{"compound": "monoclinic CuHgO2", "space_group": "P21/c, #14", "system": "(110) facet", "method": "DFT (r2SCAN)", "surface formation energy [J m-2]": 0.75}
{"compound": "monoclinic Co2RuBe3", "space_group": "C2/m, #12", "system": "(010) facet", "method": "DFT (r2SCAN)", "surface formation energy [J m-2]": 2.50}
{"compound": "monoclinic ScNb2O6", "space_group": "P21/c, #14", "system": "(010) facet", "method": "DFT (r2SCAN)", "surface formation energy [J m-2]": 0.97}
{"compound": "cubic ordered In0.125Ga0.875As", "space_group": "F-43m, #216", "system": "(331) facet", "method": "DFT (r2SCAN)", "remark": "may be polar", "surface formation energy [J m-2]": 0.87}
{"compound": "tetragonal TmFePd6", "space_group": "P4/mmm, #123", "system": "(201) facet", "method": "DFT (r2SCAN)", "surface formation energy [J m-2]": 1.57}
{"compound": "trigonal Sc3Co4Pd2In3", "space_group": "P-3m1, #164", "system": "(01-14) facet", "method": "DFT (r2SCAN)", "surface formation energy [J m-2]": 1.55}
{"compound": "cubic KWO3", "space_group": "Pm-3m, #221", "system": "(110) facet", "method": "DFT (r2SCAN)", "surface formation energy [J m-2]": 1.41}
{"compound": "trigonal Re2TcO6", "space_group": "P-31m, #162", "system": "(21-30) facet", "method": "DFT (r2SCAN)", "surface formation energy [J m-2]": 2.01}
{"compound": "SiO2", "space_group": "I-43m", "system": "(110) surface", "method": "r2SCAN+rVV10", "surface formation energy [J m-2]": 1.59, "experiment": "SiO2 (amorphous): mean surface energy 0.26 J/m² (siloxane (Si-O-Si) surface)"}
{"compound": "rhombohedral Ba3LaGaIr2O12", "space_group": "R3m, #160", "system": "(10-17) facet", "method": "DFT (r2SCAN)", "remark": "perhaps lowered by a distortion", "surface formation energy [J m-2]": 0.93}
{"compound": "rhombohedral Ba3Ir2O9", "space_group": "R-3m, #166", "system": "(10-14) facet", "method": "DFT (r2SCAN)", "surface formation energy [J m-2]": 0.75}
{"compound": "tetragonal CsInO2", "space_group": "I-42d, #122", "system": "(100) facet", "method": "r2SCAN+rVV10", "surface formation energy [J m-2]": 0.97}
{"compound": "tetragonal ordered W0.8Mo0.2", "space_group": "I4/m, #87", "system": "(121) facet", "method": "DFT (r2SCAN)", "surface formation energy [J m-2]": 3.42}
{"compound": "orthorhombic Na7VO6", "space_group": "Pna21, #33", "system": "(100) facet", "method": "DFT (r2SCAN)", "remark": "perhaps lowered by a distortion", "surface formation energy [J m-2]": 0.43}
{"compound": "monoclinic Nb6Mn6ZnGaSi4", "space_group": "C2/m, #12", "system": "(001) facet", "method": "DFT (r2SCAN)", "surface formation energy [J m-2]": 2.33}
{"compound": "rhombohedral Ca2NF", "space_group": "R-3m, #166", "system": "(10-17) facet", "method": "DFT (r2SCAN)", "surface formation energy [J m-2]": 0.81}